Computed values

Compound & Symmetry & Case & Method & Remark & Result \\
\hline
Sc$_2$GaSn$_3$(001) slab & No. 141 & 7.5-Å-thick slab & r2SCAN+D3(BJ) & - & E$_{surf}$ 1.19 J m-2 \\
BiGaSe$_3$(110) slab & No. 11 & 13.9-Å-thick slab & DFT (r2SCAN) & - & conduction band minimum below the vacuum level 4.64 eV \\
Au$_3$Cu & No. 221 & W$_{Au}$ defect, 1 out of 24 & MACE-MPA-0 (machine-learned potential) & - & ΔE$_{sub}$ 2.01 eV \\
MgSeO$_4$ (magnesium selenate) & No. 82 & As$_{O}$ defect, 1 out of 16 & PBEsol+SOC & - & net magnetic moment of the simulation cell (spin only) 0.998 Bohr magnetons; largest on-site spin moment 0.394 Bohr magnetons; maximum magnitude of the site-projected orbital moment 0.016 Bohr magnetons \\
Li2SnF6 & P42/mnm & (001) surface, 9.2 Å film & MS-PBEl & doubtful: it includes the strain energy of another functional's geometry & E$_{surf}$ 0.18 J m-2 \\
Sr$_2$Au$_3$Al$_4$Sb & No. 115 & - & r2SCAN+SOC & - & mean density of states in a window of roughly ±0.4 eV centred on E$_F$ 0.398 states/eV per atom \\
HfTiN2 & P63/mmc & - & rev-vdW-DF2 & - & mean density of states in a window of roughly ±0.4 eV centred on E$_F$ 0.137 states/eV per atom \\
La$_2$CoGe$_2$ & No. 12 & Vac$_{La}$ (q = 0) defect (8-fold site), 30-atom host supercell, chemical potentials taken from the elemental phases & hybrid DFT (HSE06) & doubtful: it includes the strain energy of another functional's geometry & E$_f$ 3.59 eV \\